First-principles data

- wurtzite ZnO (P63mc), C on O's site, charge +3, 1 unpaired electron, C relaxed off the site, like an interstitial beside a vacancy: HSE (remark: rough, as an atom is too loosely held to be harmonic) on-site force constant of C (softest direction) 3.7 eV/Å², on-site force constant of C (intermediate direction) 10.0 eV/Å², on-site force constant of C (stiffest direction) 79.8 eV/Å²